First-principles data

formula & theory & remark & lg(kf/s⁻¹) at 200 °C, site-normalised, unit coverages & lg(kf/s⁻¹) at 300 °C, site-normalised, unit coverages & lg(kf/s⁻¹) at 400 °C, site-normalised, unit coverages & log₁₀(k_−1/s⁻¹), reverse step, per site with θ = 1 for each reacting adsorbate, T = 300 °C \\
\hline
the reaction cyclo[C(CH2CH3)(O)CHCHCHCHCH]* + O* → cyclo[C(CH2CH3)(O)CHCCHCHCH]* + OH* on Ru(0001) & harmonic transition-state theory on optB88-vdW//rev-vdW-DF2 & the same calculation in rev-vdW-DF2 missed its lab check on barriers & -4.5 & -1.4 & 0.8 & 7.0 \\